| compound | case | theory | remark | net W gain per ALD cycle at a substrate temperature of 300 °C [atoms/nm²] | net W gain per ALD cycle at a substrate temperature of 400 °C [atoms/nm²] |
|---|---|---|---|---|---|
| thermal ALD of W on W(110) from WH2Cp2, then O2, then CH3OH | doses: 10 Pa for 2 s then 100 Pa for 10 s then 100 Pa for 10 s, with 5 s purges | a mean-field microkinetic model on rev-vdW-DF2 (worse than guessing on published processes) | this model missed its lab check; the precursor already loosens a ligand as it lands; the model has no sink for the precursor's carbon, so any that stays limits growth; saturation is unsure, as dense layers rebuild the surface; no growth of W; that may be false, as this functional puts deposition too far uphill; a gap in growth may be false, as a full layer can jam in the model | 0.015 | 0.012 |